Calculations on Al₃Ir₂Ca₂ [C2/m] with DFT-r2SCAN yield a ρλ along the worst axis of 35.3 ×10⁻¹⁶ Ω m².